amorphous In-Ga-O with In:Ga = 2:1, O atom (bonded to 3 In and 1 Ga; 3.12 Å from the defect) at interstitial H (charge +1; as a hydroxyl; nearest metals In at 2.5 Å, In at 2.6 Å, Ga at 2.6 Å, In at 3.0 Å and In at 3.3 Å) by LAK on r2SCAN geometries (remark: such values missed their lab check; a learned potential made the glass) → C_Q (e²qQ/h) of ¹⁷O -1.77 MHz